DFT results

Calculations on NaBiSe<sub>2</sub> (space group No. 15) with r2SCAN yield an electronic permittivity of 11.62, a lowest optical vibration at Γ of 43 cm⁻¹, a highest vibration at Γ, with the longitudinal shift of 191 cm⁻¹ and a mean frequency of the polar vibrations of 74 cm⁻¹.
Calculations on IrSbSe (space group No. 31) with r²SCAN with spin-orbit coupling yield a band gap with spin-orbit coupling in r2SCAN of 0.38 eV.